DFT results

Q: What does CCSD(T)//ωB97X-D3(BJ) give for the gas-phase dissociative electron attachment e⁻ + GeMe3(OH) → GeMe2(OH) + CH3⁻ (remark: not checked against measurements)?
A: The 0 K thermochemical limit for the reaction is 3.41 eV.

Task: estimate the r2SCAN result for an O atom (bonded to 1 In and 2 Zn; 3.05 Å from the defect) at an O vacancy (charge +2; the missing O was bonded to 1 In, 1 Ga and 1 Zn; nearest metals Zn at 2.4 Å, In at 2.9 Å, Ga at 3.2 Å, Ga at 3.3 Å and Ga at 3.4 Å) in amorphous phase of In-Ga-Zn-O with 1:3:2 cation stoichiometry (remark: not checked against measurements; a learned potential made the glass; without the cell's charged background, about 0.2 eV higher per unit of positive charge; with the core hole its sign may differ).
Answer: initial-state oxygen 1s core-electron binding energy minus its mean value in the film without defects -0.69 eV and initial-state contribution to the O 1s binding energy shift, referenced to the same atom with no defect present 0.27 eV